Simulation summary

hexafluorobutadiene adsorbed on α-cristobalite SiO2(101) with 2.4 OSiMe3 and 2.4 OH per nm², intact molecule, surface coverage 0.61 nm^-2 / RPBE-D3//r2SCAN+rVV10 (remark: not checked against measurements; one of several forms of this termination; at best metastable, as a reacted form is lower in r2SCAN+rVV10) / adsorption energy (negative if bound) -0.33 eV
Al6Re (Cmcm) / r2SCAN (remark: not checked against measurements) / Fermi surface area summed over both spins 10.7 Å⁻² / mean Fermi velocity 6.07 ×10⁵ m/s / density of states at the Fermi level 0.198 states/(eV atom)
oxygen vacancy containing a single hydrogen atom, low-density amorphous InGaZnO$_{4}$, 5.24 g/cc, mean over 5 sites with 1 In + 1 Ga + 1 Zn around the site / HSE06 (remark: a learned potential made the glass; not checked against measurements; leaves out levels buried in the valence band; some of its traps are shallow in r2SCAN, and may ionise in a larger cell) / filled Kohn-Sham defect level relative to the conduction band minimum (charge -1) -0.85 eV
otherwise bare In$_{0.5}$Ga$_{0.5}$As(110) slab with adsorbed methanol, intact molecule, surface coverage 0.69 nm^-2 / rev-vdW-DF2//r2SCAN+rVV10 (remark: the same calculation in r2SCAN+rVV10 missed its lab check; the alloy is an ordered stand-in) / adsorption energy (negative if bound) -0.85 eV
adlayer of Cp on Si-terminated tetragonal WSi2(112), cell cross-section 1.66 nm^2 / optB88-vdW//rev-vdW-DF2 (remark: not checked against measurements) / mean formation energy per adsorbate (4.2 per nm², against CH4(g) and H2(g)) 5.11 eV / mean formation energy per adsorbate (4.8 per nm², against CH4(g) and H2(g)) 5.26 eV
SiMe3Cl adsorbed on bare cubic TaN(100), distorted, intact molecule, surface coverage 0.65 nm^-2 / r2SCAN+rVV10 (remark: the thin slab distorts; the surface is metastable, as it has a lower form; at best metastable, as a reacted form is lower in r2SCAN+rVV10) / deformation energy of the surface 0.07 eV / deformation energy of the adsorbate 0.06 eV / interaction energy of the deformed adsorbate and surface -0.96 eV / nonlocal dispersion term of the adsorption energy -0.49 eV
abstraction reaction Al(C$_{2}$H$_{5}$)$_{3}$ + OH → Al(CH$_{3}$CH)(C$_{2}$H$_{5}$)$_{2}$ + H$_{2}$O in the gas phase / CCSD(T)//ωB97X-D3(BJ) / reaction enthalpy at 298 K -108.6 kJ/mol
Ir (Fm$\bar{3}$m), freestanding 0.67-nm-thick (111)-oriented thin film, thickness: 3 atomic layers, adsorbate: H (ordered, top side only), coverage: 7.8 atoms/nm² / r2SCAN (remark: this method missed its lab check on elements' work functions) / work function (mean of the top and bottom faces) 5.41 eV
gas-phase reaction MnCp(C2H4)(CO)2 → MnCp(C2H4)(CO) + CO / a collision-limit estimate on PBE0-D3(BJ) (remark: not checked against measurements) / log10 of an upper bound on the high-pressure rate constant in s⁻¹ (200 °C) 3.5 / log10 of an upper bound on the high-pressure rate constant in s⁻¹ (300 °C) 6.2 / log10 of an upper bound on the high-pressure rate constant in s⁻¹ (400 °C) 8.2
atomic H adsorbate on a free-standing single layer of MoS$_{2}$, adsorbate surface density 0.72 × 10¹⁸ m⁻² / r2SCAN+rVV10 (remark: not checked against measurements) / adsorption energy (negative if bound) -0.76 eV / adsorption energy (against half a free H2 molecule) 1.58 eV
I⁺ + Rh + 2e⁻ channel in the electron ionization of gas-phase RhI / PBE0-D3(BJ)//ωB97X-D3(BJ) (remark: not checked against measurements; includes a large, rough spin-orbit shift; a ground state's spin is unsure; an atom's spin-orbit lowering may be too small) / thermochemical threshold energy at 0 K 13.03 eV
Bi-substituted Pbca ZrO$_{2}$ (antipolar orthorhombic), Bi/(all cations) = 12.5%, compensating O vacancy site fraction = 3.12%, unstressed, disorder represented by a single Zr$_{28}$Bi$_{4}$O$_{62}$ quasirandom cell / r2SCAN (remark: not checked against measurements) / energy relative to the polar Pca21 phase 7.2 meV per formula unit
splitting of adsorbed CH$_{2}$CHCH into adsorbed CHCHCH and one hydrogen adatom on the silicon-terminated (10$\bar{1}$1) plane of hexagonal MoSi$_{2}$ / rev-vdW-DF2 (remark: not checked against measurements) / reaction energy (each species adsorbed separately) -0.55 eV
V_O near the a-Al$_{2}$O$_{3}$/a-InGaZnO$_{4}$ interface, z = 1.6 Å into a-InGaZnO$_{4}$ (z = 0 at interface 2), bonding neighbors: 2 In, 2 Zn / HISS (remark: one site in one model; includes a wider rearrangement of the stack; not converged with the cell's size; a lower structure may be missing; the same calculation in HSE06 missed its lab check) / effective correlation energy U (charge +1) -1.12 eV
freestanding ZrO$_{2}$ membrane with (111) faces and 2 cation layers, derived from the monoclinic P21/c polymorph, after adsorption of 4 H$_{2}$O per 49 Å² on each of the two surfaces / one-shot HSE06 on r2SCAN+rVV10 orbitals and geometries (remark: not checked against measurements) / energy relative to the bulk monoclinic (P21/c) phase and free H2O at 0 K -55.3 meV per cation
gaseous SiF(OH)3⁺, doublet, cation of: fluorotrihydroxysilane / ωB97X-D3(BJ) / Si-F distance 1.551 Å / shortest Si-O distance (center to ligand) 1.569 Å / longest Si-O distance (center to ligand) 1.676 Å / smallest F-Si-O angle 109 degrees / largest F-Si-O angle 120 degrees / smallest O-Si-O angle 83 degrees
Al$_{0.67}$Sc$_{0.33}$N (wurtzite), La content 8.33% of cation sites, biaxially strained (0%) (0001) film, single Al$_{28}$Sc$_{16}$La$_{4}$N$_{48}$ SQS, coherent polarization reversal through the layered hexagonal phase / r2SCAN+rVV10 / volume per cation site (at the transition state) 22.53 Å³ / c/a ratio (at the transition state) 1.410 / theoretical band gap (at the transition state) 1.5 eV
V_O near the a-Al$_{2}$O$_{3}$/a-SiO$_{2}$ interface, at a depth of 1.2 Å in amorphous Al$_{2}$O$_{3}$ from interface 1, 3-fold coordinated by Al / r2SCAN (remark: one site in one model; a metastable level in HSE06; the same calculation in HSE06 missed its lab check) / transition level above valence band of amorphous Al2O3 (+1/0) 2.63 eV
gas-phase addition pathway from MoO$_{2}$Cl$_{2}$ + H$_{2}$ to MoH(O)(OH)Cl$_{2}$ / transition-state theory with Eckart tunneling on ωB97M-V//ωB97X-D3(BJ) (remark: not checked against measurements; may be far slower at low pressure) / log10 of the reaction probability per collision (100 °C, high-pressure limit) -26.7 / log10 of the reaction probability per collision (200 °C, high-pressure limit) -22.1 / log10 of the reaction probability per collision (300 °C, high-pressure limit) -18.9 / log10 of the reaction probability per collision (400 °C, high-pressure limit) -16.6
silicon (100) surface in the 2×1 reconstruction with one fluorine atom bonded to each dimer atom, surface Si atom (bonded to 3 Si, and to C of the adsorbate; 1.4 Å below the adsorbate-free surface's top heavy atom) beside reacted AlMe2Cl (split into CH3AlClF (with F from the slab, on F) and CH3 (on Si)), adsorbed at a surface density of 0.85 × 10¹⁴ per cm² / r2SCAN ΔSCF on r2SCAN+rVV10 geometries (remark: its lab check passed, but had no case like this; other products may be lower) / core-level Si 2p3/2 binding energy (from the vacuum level of the adsorbate-free surface, calibrated to one measured line) 105.68 eV / core-level Si 2p3/2 binding-energy shift (relative to the substrate's own line) 0.14 eV / initial-state part of the Si 2p3/2 shift (relative to the substrate's own line) -0.14 eV / final-state (screening) part of the Si 2p3/2 shift (relative to the substrate's own line) 0.28 eV
MoOCl$_{2}$ on O-precovered Mo(110) (6.2 O/nm²), cell cross-section 1.12 nm^2 / RPBE//rev-vdW-DF2 (remark: the same calculation in rev-vdW-DF2 missed its lab check on clean surfaces; the layer rearranges into a higher form than its reference, and a lower one may exist; an adsorbed state may be short-lived) / adsorption energy (negative if bound) -1.97 eV / change in adsorption energy from the clean surface (positive if weaker) 1.35 eV
the gas-phase ion-pair formation e⁻ + AlMe(NCO) → AlMe⁺ + NCO⁻ + e⁻ / CCSD(T)//ωB97X-D3(BJ) (remark: not checked against measurements) / thermochemical threshold energy at 0 K 8.00 eV
2H-Se$_{2}$W, Ta-on-W substitution, 2H stacking, cell parameters taken from experiment, defect charge -1 / r2SCAN (remark: such values missed their lab check, which had only other elements) / initial-state Se 3d binding-energy shift from the perfect crystal (mean over 6 atoms 2.6 Å from the defect's centre) -0.63 eV / initial-state W 4f binding-energy shift from the perfect crystal (mean over 6 atoms 3.3 Å from the defect's centre) -0.45 eV / initial-state Se 3d binding-energy shift from the perfect crystal (mean over 3 atoms 4.1 Å from the defect's centre) -0.35 eV
Cl substituting for Ni at the metastable form of the coincidence interface of NiAl(110) with N-terminated wurtzite AlN(000-1), one solute per 0.93 nm² of interface, lattice-matched at 8:11 surface cells with a 12.4° twist, mismatch strain of 3.7% and -2.7% taken up by AlN / r2SCAN (remark: not checked against measurements; an idealized interface, with no sites tried inside the AlN; the clean interface may be only metastable; the solute relaxes over 1 Å off that site) / segregation energy from a substitutional site in bulk NiAl (negative if bound) (most stable site) -3.52 eV